## B3-type Al₀.₈₃Sc₀.₁₇N with Lu at 2.08% cation-site occupancy, unstressed, disorder represented by a single Al₃₉Sc₈LuN₄₈ quasirandom cell
DFT (PBEsol) results
remark: not checked against measurements
energy relative to the wurtzite phase: 71.4 meV per formula unit